Simulation summary

crystal; space group; functional; remark; result
Ni7Ga16SeS32; C2/m; r2SCAN+rVV10; -; "maximum magnetic moment on an individual atom 1.41 μB; magnetic polarization J 0.02 T; energetic preference for ferromagnetism over the lowest-lying alternative ordering -20 meV per magnetic atom"
V4LiO10; No. 12; r2SCAN meta-GGA; the magnetic order is undecided; "maximum magnetic moment on an individual atom 0.23 μB; magnetic polarization J 0.00 T; modulus of the electron spin polarization P(E_F) 0.00 %; energetic preference for ferromagnetism over the lowest-lying alternative ordering -1 meV per magnetic atom"
Zn7Zr4Li; No. 10; r2SCAN meta-GGA; -; "maximum magnetic moment on an individual atom 0.71 μB; magnetic polarization J 0.26 T; modulus of the electron spin polarization P(E_F) 9 %; energetic preference for ferromagnetism over the lowest-lying alternative ordering 34 meV per magnetic atom"
Co3Fe2P; No. 164; r2SCAN meta-GGA; -; "maximum magnetic moment on an individual atom 3.13 μB; magnetic polarization J 1.98 T; modulus of the electron spin polarization P(E_F) 56 %; energetic preference for ferromagnetism over the lowest-lying alternative ordering 111.7 meV per magnetic atom"
IrY8; No. 164; r2SCAN meta-GGA; the magnetic order is undecided; "maximum magnetic moment on an individual atom 0.34 μB; magnetic polarization J 0.00 T; modulus of the electron spin polarization P(E_F) 0.00 %; energetic preference for ferromagnetism over the lowest-lying alternative ordering -3 meV per magnetic atom"
AlCoY; No. 62; r2SCAN meta-GGA; -; "maximum magnetic moment on an individual atom 0.95 μB; magnetic polarization J 0.00 T; modulus of the electron spin polarization P(E_F) 0.00 %; energetic preference for ferromagnetism over the lowest-lying alternative ordering -25 meV per magnetic atom"
BaO6; Ccce; r2SCAN+rVV10; -; "maximum magnetic moment on an individual atom 0.31 μB; magnetic polarization J 0.00 T; energetic preference for ferromagnetism over the lowest-lying alternative ordering -4 meV per magnetic atom"
CsTi2W9Si22N44; Pm; r2SCAN meta-GGA; -; "maximum magnetic moment on an individual atom 0.12 μB; magnetic polarization J 0.01 T; modulus of the electron spin polarization P(E_F) 10 %"
V8Ti7SiO28; No. 1; r2SCAN+U; the magnetic order is undecided; "maximum magnetic moment on an individual atom 1.57 μB; magnetic polarization J 0.00 T; energetic preference for ferromagnetism over the lowest-lying alternative ordering -2 meV per magnetic atom"
ScFe; Pm-3m; r2SCAN meta-GGA; -; "maximum magnetic moment on an individual atom 2.68 μB; magnetic polarization J 0.51 T; modulus of the electron spin polarization P(E_F) 64 %; energetic preference for ferromagnetism over the lowest-lying alternative ordering 19 meV per magnetic atom"
LaBi5Se4S4; R-3m; r2SCAN+rVV10; the magnetic order is undecided; "maximum magnetic moment on an individual atom 0.05 μB; magnetic polarization J 0.00 T; modulus of the electron spin polarization P(E_F) 5 %"
TiMn2NiO6; No. 146; r2SCAN+U; -; "maximum magnetic moment on an individual atom 4.09 μB; magnetic polarization J 0.00 T; energetic preference for ferromagnetism over the lowest-lying alternative ordering -38 meV per magnetic atom"